reaction H2SO4 + Si(OH)2(OSiH3)2 → Si(OH)2(OSiH3)(OS(O)2(OH)) + SiH3(OH) in aqueous solution, un-ionized molecules at 1 M in pure water, without explicit solvation | PBE0-D3(BJ)/SMD//B3LYP-D4 (remark: checked against only a few measurements) | reaction Gibbs energy ΔrG at 25 °C: 22.1 kJ mol⁻¹
conversion of HCl and Ga(OH)2(SbH2)(H2O) to GaCl(OH)2(H2O) and SbH3 in an aqueous medium, un-ionized molecules at 1 M in pure water, without explicit solvation | ωB97M-V/C-PCM//B3LYP-D4 (remark: checked against only a few measurements) | reaction Gibbs energy ΔrG at 25 °C: -61.9 kJ mol⁻¹
the aqueous reaction SiHF2(GeH3) + H2O2 → SiHF2(OGeH3) + H2O, undissociated molecules at 1 mol/L in pure water, no explicit solvent | PBE0-D3(BJ)/SMD//B3LYP-D4 (remark: checked against only a few measurements) | reaction Gibbs energy ΔrG at 25 °C: -459.5 kJ mol⁻¹
formation of Si(OH)3(NH2) and SiH3(NHSiH3) from Si(OH)2(NH2)(N(SiH3)2) and H2O in aqueous solution, un-ionized molecules at 1 M in pure water, without explicit solvation | PBE0-D3(BJ)/SMD//B3LYP-D4 (remark: checked against only a few measurements) | reaction Gibbs energy ΔrG at 25 °C: -37.6 kJ mol⁻¹
conversion of SiHF(GeH3)2 and H2O to SiHF(OH)(GeH3) and GeH4 in an aqueous medium, un-ionized molecules at 1 M in pure water, without explicit solvation | ωB97M-V/SMD//B3LYP-D4 (remark: checked against only a few measurements) | reaction Gibbs energy ΔrG at 25 °C: -97.0 kJ mol⁻¹ | electronic reaction energy: -81.1 kJ mol⁻¹
conversion of H2O and SiH(OH)3 to Si(OH)4 and H2 in an aqueous medium, un-ionized molecules at 1 M in pure water, without explicit solvation | PBE0-D3(BJ)/SMD//B3LYP-D4 (remark: checked against only a few measurements) | reaction Gibbs energy ΔrG at 25 °C: -81.8 kJ mol⁻¹
the aqueous reaction H3PO4 + Hf(OH)3(OHf(OH)3) → P(O)(OH)2(OHf(OH)3) + Hf(OH)4, undissociated molecules at 1 mol/L in pure water, no explicit solvent | r2SCAN-D4/SMD//B3LYP-D4 (remark: checked against only a few measurements) | reaction Gibbs energy ΔrG at 25 °C: -17.9 kJ mol⁻¹
conversion of H2O and SiH2(SiH3)2 to SiH2(OH)(SiH3) and SiH4 in an aqueous medium, un-ionized molecules at 1 M in pure water, without explicit solvation | LC-ωPBE-D3(BJ)/SMD//B3LYP-D4 (remark: checked against only a few measurements) | reaction Gibbs energy ΔrG at 25 °C: -58.8 kJ mol⁻¹
formation of CH3(NHCH3) and SiF(OH)3 from Si(OH)3(N(CH3)2) and HF in aqueous solution, un-ionized molecules at 1 M in pure water, without explicit solvation | PBE0-D3(BJ)/SMD//B3LYP-D4 (remark: checked against only a few measurements; the continuum hydrates HF too weakly) | reaction Gibbs energy ΔrG at 25 °C: -93.7 kJ mol⁻¹
reaction of [Si(OH)3(BH3)]⁻ with HF in water to give [BH4]⁻ and SiF(OH)3, un-ionized molecules at 1 M in pure water, without explicit solvation | DLPNO-CCSD(T)/CBS//B3LYP-D4 plus ωB97M-V/SMD solvation (remark: ωB97M-V favors borates' fluorination far too much, to judge by measurements; the continuum hydrates HF too weakly) | reaction Gibbs energy ΔrG at 25 °C: -143.8 kJ mol⁻¹
transformation of Si(OH)3(OS(O)2(OH)) into H2SO4 and Si(OH)4 by reaction with H2O under aqueous conditions, un-ionized molecules at 1 M in pure water, without explicit solvation | ωB97M-V/SMD//B3LYP-D4 (remark: checked against only a few measurements) | reaction Gibbs energy ΔrG at 25 °C: -14.4 kJ mol⁻¹ | electronic reaction energy: 3.3 kJ mol⁻¹
reaction Si(CH3)2(NH2)(NHSiH3) + H3PO4 → Si(CH3)2(NH2)(OP(O)(OH)2) + SiH3(NH2) in aqueous solution, un-ionized molecules at 1 M in pure water, without explicit solvation | LC-ωPBE-D3(BJ)/SMD//B3LYP-D4 (remark: checked against only a few measurements) | reaction Gibbs energy ΔrG at 25 °C: -78.1 kJ mol⁻¹
conversion of NH2OH and SiH2(SiH3)2 to SiH2(ONH2)(SiH3) and SiH4 in an aqueous medium, un-ionized molecules at 1 M in pure water, without explicit solvation | ωB97M-V/SMD//B3LYP-D4 (remark: checked against only a few measurements) | reaction Gibbs energy ΔrG at 25 °C: -64.1 kJ mol⁻¹ | electronic reaction energy: -59.9 kJ mol⁻¹
conversion of H2O and Si(OH)(OSiH3)2(NHSiH3) to SiH3(OH) and Si(OH)2(OSiH3)(NHSiH3) in an aqueous medium, un-ionized molecules at 1 M in pure water, without explicit solvation | DLPNO-CCSD(T)/CBS//B3LYP-D4 plus ωB97M-V/SMD solvation (remark: checked against only a few measurements) | reaction Gibbs energy ΔrG at 25 °C: 6.0 kJ mol⁻¹
aqueous reaction H3PO4 + [Al(OH)3(NH2)]⁻ → NH3 + [P(O)(OH)2(OAl(OH)3)]⁻, un-ionized molecules at 1 M in pure water, without explicit solvation | ωB97M-V/C-PCM//B3LYP-D4 (remark: checked against only a few measurements) | reaction Gibbs energy ΔrG at 25 °C: -141.7 kJ mol⁻¹
transformation of Mo(O)2(OH)(OMo(O)2(OH)) into Mo(O)2Cl(OH) and Mo(O)2(OH)2 by reaction with HCl under aqueous conditions, un-ionized molecules at 1 M in pure water, without explicit solvation | LC-ωPBE-D3(BJ)/SMD//B3LYP-D4 (remark: checked against only a few measurements) | reaction Gibbs energy ΔrG at 25 °C: -4.0 kJ mol⁻¹
reaction H3PO4 + Sn(OH)3(OGa(OH)2(H2O)) → P(O)(OH)2(OGa(OH)2(H2O)) + Sn(OH)4 in water, un-ionized molecules at 1 M in pure water, without explicit solvation | ωB97M-V/C-PCM//B3LYP-D4 (remark: checked against only a few measurements) | reaction Gibbs energy ΔrG at 25 °C: -37.5 kJ mol⁻¹
the aqueous reaction HF + Si(OH)(AsH2)(SiH3)2 → SiF(OH)(AsH2)(SiH3) + SiH4, undissociated molecules at 1 mol/L in pure water, no explicit solvent | r2SCAN-D4/SMD//B3LYP-D4 (remark: checked against only a few measurements; the continuum hydrates HF too weakly) | reaction Gibbs energy ΔrG at 25 °C: -134.1 kJ mol⁻¹
the aqueous reaction NH2OH + In(OH)2(OIn(OH)2(H2O))(H2O) → In(OH)2(ONH2)(H2O) + In(OH)3(H2O), undissociated molecules at 1 mol/L in pure water, no explicit solvent | PBE0-D3(BJ)/SMD//B3LYP-D4 (remark: checked against only a few measurements) | reaction Gibbs energy ΔrG at 25 °C: 19.5 kJ mol⁻¹
aqueous reaction H2O + H16Si10 (SMILES [SiH2]1[SiH]2[SiH2][SiH]3[SiH2][SiH]1[SiH2][SiH]([SiH2]2)[SiH2]3) → H16OSi10 (SMILES O[SiH]1[SiH]2[SiH2][SiH]3[SiH2][SiH]([SiH2]2)[SiH2][SiH]1[SiH2]3) + H2, un-ionized molecules at 1 M in pure water, without explicit solvation | LC-ωPBE-D3(BJ)/SMD//B3LYP-D4 (remark: checked against only a few measurements) | reaction Gibbs energy ΔrG at 25 °C: -39.9 kJ mol⁻¹
conversion of HF and In(OH)2(PH2)(H2O) to PH3 and InF(OH)2(H2O) in an aqueous medium, un-ionized molecules at 1 M in pure water, without explicit solvation | r2SCAN-D4/SMD//B3LYP-D4 (remark: checked against only a few measurements; the continuum hydrates HF too weakly) | reaction Gibbs energy ΔrG at 25 °C: -18.3 kJ mol⁻¹
conversion of HF and SiF2(OSiH3)2 to SiF3(OSiH3) and SiH3(OH) in an aqueous medium, un-ionized molecules at 1 M in pure water, without explicit solvation | ωB97M-V/SMD//B3LYP-D4 (remark: checked against only a few measurements; the continuum hydrates HF too weakly) | reaction Gibbs energy ΔrG at 25 °C: -13.7 kJ mol⁻¹ | electronic reaction energy: -11.5 kJ mol⁻¹
conversion of HF and TiF3(NH2) to NH3 and TiF4 in an aqueous medium, un-ionized molecules at 1 M in pure water, without explicit solvation | DLPNO-CCSD(T)/CBS//B3LYP-D4 plus ωB97M-V/SMD solvation (remark: checked against only a few measurements; the continuum hydrates HF too weakly) | reaction Gibbs energy ΔrG at 25 °C: -71.7 kJ mol⁻¹
reaction H3PO4 + SiCl(OH)2(NHSiH3) → SiH3(NH2) + SiCl(OH)2(OP(O)(OH)2) in water, un-ionized molecules at 1 M in pure water, without explicit solvation | ωB97M-V/SMD//B3LYP-D4 (remark: checked against only a few measurements) | reaction Gibbs energy ΔrG at 25 °C: -20.3 kJ mol⁻¹ | electronic reaction energy: -23.3 kJ mol⁻¹
aqueous reaction HOOCCOOH + Zn(OH)(OGa(OH)2(H2O))(H2O)2 → Zn(OH)(OC(O)(C(O)(OH)))(H2O)2 + Ga(OH)3(H2O), un-ionized molecules at 1 M in pure water, without explicit solvation | DLPNO-CCSD(T)/CBS//B3LYP-D4 plus ωB97M-V/SMD solvation (remark: checked against only a few measurements) | reaction Gibbs energy ΔrG at 25 °C: -5.3 kJ mol⁻¹
the aqueous reaction H3PO4 + SiF2(OH)(OSiH3) → SiF2(OH)(OP(O)(OH)2) + SiH3(OH), undissociated molecules at 1 mol/L in pure water, no explicit solvent | r2SCAN-D4/SMD//B3LYP-D4 (remark: checked against only a few measurements) | reaction Gibbs energy ΔrG at 25 °C: 22.3 kJ mol⁻¹
the aqueous reaction HF + GeCl3(OGeH3) → GeFCl3 + GeH3(OH), undissociated molecules at 1 mol/L in pure water, no explicit solvent | PBE0-D3(BJ)/SMD//B3LYP-D4 (remark: checked against only a few measurements; the continuum hydrates HF too weakly) | reaction Gibbs energy ΔrG at 25 °C: 1.0 kJ mol⁻¹
formation of Si(OH)(CH3)3 and Si(OH)4 from Si(CH3)3(OSi(OH)3) and H2O in aqueous solution, un-ionized molecules at 1 M in pure water, without explicit solvation | ωB97M-V/C-PCM//B3LYP-D4 (remark: checked against only a few measurements) | reaction Gibbs energy ΔrG at 25 °C: 5.8 kJ mol⁻¹
transformation of Si(NH2)3(N(SiH3)2) into SiCl(NH2)3 and SiH3(NHSiH3) by reaction with HCl under aqueous conditions, un-ionized molecules at 1 M in pure water, without explicit solvation | PBE0-D3(BJ)/SMD//B3LYP-D4 (remark: checked against only a few measurements) | reaction Gibbs energy ΔrG at 25 °C: -46.8 kJ mol⁻¹
conversion of H2O2 and SiH(SiH3)2(SiH2OH) to H2O and SiH(SiH3)2(OSiH2OH) in an aqueous medium, un-ionized molecules at 1 M in pure water, without explicit solvation | ωB97M-V/SMD//B3LYP-D4 (remark: checked against only a few measurements) | reaction Gibbs energy ΔrG at 25 °C: -511.2 kJ mol⁻¹ | electronic reaction energy: -528.2 kJ mol⁻¹
aqueous reaction H2O + H9N3O2Si3 (SMILES O[Si]1(O)N[SiH2]N[SiH2]N1) → Si(OH)3(NHSiH2NHSiH2NH2), un-ionized molecules at 1 M in pure water, without explicit solvation | DLPNO-CCSD(T)/CBS//B3LYP-D4 plus ωB97M-V/SMD solvation (remark: checked against only a few measurements) | reaction Gibbs energy ΔrG at 25 °C: -25.2 kJ mol⁻¹
conversion of HCl and Si(OH)(NH2)2(NHSiH3) to SiH3(NH2) and SiCl(OH)(NH2)2 in an aqueous medium, un-ionized molecules at 1 M in pure water, without explicit solvation | ωB97M-V/SMD//B3LYP-D4 (remark: checked against only a few measurements) | reaction Gibbs energy ΔrG at 25 °C: -40.3 kJ mol⁻¹ | electronic reaction energy: -37.8 kJ mol⁻¹